Computed values

r2SCAN with spin–orbit coupling gives ordered CdSe₀.₅S₀.₅ (P3m1) a valence split off energy of 0.25 eV, a valence spin splitting of 0.00 meV and a conduction spin splitting of 0.00 meV.
r²SCAN gives As2 Bi1 Pd4 Sr1 (P4/mmm) a states at the Fermi level per eV per atom of its element (Sr 4d) of 0.27, a states at the Fermi level per eV per atom of its element (Pd 4d) of 0.33, a states at the Fermi level per eV per atom of its element (Bi 6s) of 0.048, a states at the Fermi level per eV per atom of its element (Bi 6p) of 0.61, a states at the Fermi level per eV per atom of its element (As 4s) of 0.064 and a states at the Fermi level per eV per atom of its element (As 4p) of 0.36.
r2SCAN+U gives Li3Ni4SbO8 (C2/m) a hole mass (along b) of 1.0 m_e, a hole mass (at 10° from a) of 2.4 m_e and a hole mass (at 10° from the normal to the ab plane) of 4.5 m_e.
HSE06 predicts that Cl2 F4 Rb2 Te1 (I4/mmm) has a theoretical band gap of 3.93 eV.
r²SCAN predicts that Mo5 Ti2 V1 (I4/mmm) has an interband ε2 (0.5 eV) of 84, an interband ε2 (0.75 eV) of 41, an interband ε2 (1 eV) of 30, an interband ε2 (1.25 eV) of 27, an interband ε2 (1.5 eV) of 26 and an interband ε2 (2 eV) of 27.
r²SCAN predicts that La4 Pt1 (I4/m) has a formation energy of -0.48 eV per atom.
r²SCAN predicts that O21 P6 Ta2 Zn1 (P2₁/c) has an electrons per atom (filled shells, O 2p) of 5.0 and a band centre from the valence band top (filled shells, O 2p) of -3.35 eV.
r2SCAN+U gives Cu5 H2 Mn2 O18 P4 (P-1) a mean Bader charge (Cu) of 1.32 e, a mean Bader charge (Mn) of 1.60 e, a mean Bader charge (H) of 0.61 e, a mean Bader charge (P) of 3.87 e and a mean Bader charge (O) of -1.47 e.
r²SCAN gives Al2 Cr1 In1 S6 (C2/c) an electrons per atom (filled shells, S 3p) of 4.7 and a band centre from the valence band top (filled shells, S 3p) of -2.66 eV.
r²SCAN gives CrAlGe (Fdd2) a mean interband ε2 from 800 to 2500 nm of 26.
r²SCAN gives Co6 Cu1 Ti5 (Immm) (remark: metallic, and in good metals electrons carry most of the heat) a bulk over shear modulus of 1.91, a longitudinal sound speed of 6.29 km/s, a transverse sound speed of 3.49 km/s, a mean sound speed of 3.89 km/s, a Debye temperature of 495 K and a minimum lattice thermal conductivity of 1.4 W/(m K).
r²SCAN predicts that Cu1 La1 Ni1 Y1 (F-43m) has a unscreened plasma energy of free electrons of 4.59 eV, a lowest plasmon of 11.85 eV, a sunlight absorbed by an opaque piece of 42 %, a daylight through a 10 nm film of 33 % and a mean interband ε2 from 800 to 2500 nm of 25.